DFT results

Ti2ScKO6 in #123 | PBEsol (remark: doubtful: it includes the strain energy of another functional's geometry) | heat of formation -2.86 eV per atom
RhFe in Cmmm | vdW-DF2 (remark: doubtful: it includes the strain energy of another functional's geometry) | heat of formation 0.28 eV per atom
In4Te2SeS in #156 | LDA | heat of formation -0.41 eV per atom
SrInCrO4 in Pnma | PBE+U | heat of formation -2.14 eV per atom